Simulation summary

compound & symmetry & system & functional & remark & result \\
\hline
NaYAgIn & - & (110)-oriented film, about 8 Å thick, with Tl for the outermost In & DFT-PBEsol & - & work function 3.42 eV \\
VGe2Sb & R3m & (11-20) surface, 3.6 Å film & DFT-r2SCAN & - & surface energy 0.66 J/m² \\
FePTe3 & C2/m & sheet, 1 layer & optB88-vdW & doubtful & work function 4.74 eV \\
Cs2PtClF5 & I4mm, No. 107 & - & DFT (LDA) & - & electron effective mass 1.09 electron masses \\
RuVO4 (100) surface & Cmmm, No. 65 & 9.8 Å film & DFT-PBEsol & - & density of states within about 0.2 eV of the Fermi level 0.543 states/eV per atom \\
BaSrNb2O6 & P4/mmm & N substituting for O (site 3 of 3), 16.7% N & SCAN & - & density of states within about 0.4 eV of the Fermi level 0.189 states/eV per atom \\
GeSiCSn (11-20) surface & R3m, No. 160 & 7.5 Å film & DFT-PBE & - & electron affinity 4.33 eV \\
Cd2Zn3S3Te2 & R3m, No. 160 & - & PBE+D3 & doubtful: it includes the strain energy of another functional's geometry & formation energy -0.56 eV per atom \\
BiSb (bismuth antimonide) & P2/m, No. 10 & (001) slab, 19.2 Å film & DFT-HSE06 & - & work function 4.31 eV \\
ZrPtS2Se2 & - & I_S defect (next to 1 Pt and 2 Zr) in a sheet, 12.5% I & DFT-r2SCAN & doubtful & ionization energy 5.67 eV \\
Ca2ZrTiO6 & C2/m, No. 12 & - & SevenNet-l3i5 (machine-learned potential) & - & elastic Debye temperature 631.9 K \\
InGa5As6 & P3m1, No. 156 & Ge_Ga defect (site 2 of 5), 1 in 20 & DFT-PBE & doubtful: it includes the strain energy of another functional's geometry & substitution energy 0.92 eV \\